DFT results

Task: estimate the PET-OMat-S (machine-learned potential) result for triclinic Mo8NbW [P-1, no. 2] (remark: without LO-TO splitting).
Answer: top zone-centre optical mode 261 1/cm

Q: What does GGA-PBEsol give for tetragonal MgZnPb2As4 [I-4, no. 82] (under uniaxial strain of +2.4% in the [100] direction)?
A: The E_strain is 1.662 meV/atom and the uniaxial stress (+ tensile, − compressive) is 0.844 GPa.